Compound & Space group & Case & Functional & Remark & Ionization energy [eV] \\
\hline
orthorhombic LaAsF & Cmce, No. 64 & (100) surface & r2SCAN & - & 4.00 \\
triclinic Tl$_{3}$ReO$_{6}$ & P$\bar{1}$, No. 2 & (101) surface & r2SCAN & - & 5.29 \\
chalcopyrite BeGeP$_{2}$ & - & (110) surface & r2SCAN & - & 5.64 \\
tetragonal Ga$_{2}$SiS & I$\bar{4}$2d, No. 122 & (110) surface & r2SCAN & - & 5.34 \\
orthorhombic SiTeS & I2$_{1}$2$_{1}$2$_{1}$, No. 24 & (110) surface & r2SCAN+rVV10 & - & 5.25 \\
rhombohedral ordered Ta$_{1.25}$Nb$_{0.75}$O$_{3}$ & R$\bar{3}$, No. 148 & (01$\bar{1}$2) surface & r2SCAN & - & 4.38 \\
tetragonal ordered In$_{0.8}$Ga$_{0.2}$N & I$\bar{4}$, No. 82 & (120) surface & r2SCAN+rVV10 & - & 5.46 \\
triclinic K$_{4}$ZnSeS$_{2}$ & P$\bar{1}$, No. 2 & (001) surface & r2SCAN & - & 3.89 \\
orthorhombic BeGa$_{2}$O$_{4}$ & Pnma, No. 62 & (100) surface & r2SCAN & - & 7.35 \\
rhombohedral scandium(III) oxide & R$\bar{3}$c, No. 167 & (01$\bar{1}$2) surface & r2SCAN & - & 5.59 \\
chalcopyrite MgSiN2 & I-42d & (110) surface & r2SCAN+rVV10 & - & 5.51 \\
Li3Pb2Lu3Te8 & P2/m & (101) surface & r2SCAN+rVV10 & - & 4.38 \\
rhombohedral TlHoTe$_{2}$ & R$\bar{3}$m, No. 166 & (0001) surface & r2SCAN+rVV10 & 4f levels left out & 3.84 \\
orthorhombic Pb$_{2}$ThZrO$_{6}$ & Pmma, No. 51 & (001) surface & r2SCAN & - & 5.03 \\
orthorhombic Li$_{2}$GeAs$_{2}$ & Fdd2, No. 43 & (010) surface & r2SCAN+rVV10 & - & 4.80 \\
thallium indium sulfide-II & - & (0001) surface & PBEsol & - & 4.28 \\
ThGeO4 & I41/amd & (100) surface & r2SCAN & - & 7.29 \\
monoclinic CuTeSeI & P2$_{1}$/c, No. 14 & (001) surface & r2SCAN+rVV10 & - & 5.48 \\
trigonal AgScP$_{2}$Se$_{6}$ & P$\bar{3}$1c, No. 163 & (0001) surface & r2SCAN+rVV10 & - & 5.92 \\
monoclinic NaLiMgSiS$_{4}$ & Pc, No. 7 & (010) surface & r2SCAN+rVV10 & - & 6.19 \\
monoclinic Ga$_{4}$Zr$_{3}$O$_{12}$ & C2/m, No. 12 & (10$\bar{1}$) surface & r2SCAN & - & 7.06 \\
monoclinic Sc$_{2}$Zr$_{3}$N$_{6}$ & C2/m, No. 12 & (10$\bar{1}$) surface & r2SCAN & - & 4.26 \\
monoclinic Tb$_{4}$Ga$_{2}$O$_{9}$ & P2$_{1}$/c, No. 14 & (101) surface & r2SCAN & 4f levels left out & 6.07 \\
orthorhombic La$_{2}$ZnO$_{4}$ & Pnma, No. 62 & (210) surface & r2SCAN & - & 4.94 \\